Computed values

We ran r²SCAN on NaLaIn2I6 (R3) and found that its G_Hill is 3.58 GPa, its Young's modulus (Voigt–Reuss–Hill average) is 9.81 GPa, its C11 is 18.80 GPa, its C12 is 13.47 GPa and its C13 is 9.97 GPa.
When Ti3Pt2Ni (P21/m) is calculated with SevenNet-0 (machine-learned potential), the G_Hill is 30.49 GPa, the Young's modulus (Voigt–Reuss–Hill average) is 85.93 GPa, the Poisson's ratio (Voigt–Reuss–Hill average) is 0.409, the speed of sound (longitudinal, polycrystalline) is 4.313 km/s, the transverse elastic wave velocity in the polycrystal is 1.689 km/s and the θD from the mean sound velocity is 229.4 K.
When Al4BAs4Sb (R3m) is calculated with MACE-MPA-0 (machine-learned potential), the G_Hill is 30.70 GPa, the Young's modulus (Voigt–Reuss–Hill average) is 81.39 GPa, the C11 is 118.6 GPa, the C12 is 57.46 GPa, the C13 is 50.59 GPa and the C33 is 147.3 GPa.
We ran PET-OMAD-S (machine-learned potential) on SrCaAu2Ga2 (P-3m1) and found that its G_Hill is 25.95 GPa, its Young's modulus (Voigt–Reuss–Hill average) is 67.62 GPa, its C11 is 118.4 GPa, its C12 is 50.24 GPa, its C13 is 40.50 GPa and its C33 is 57.15 GPa.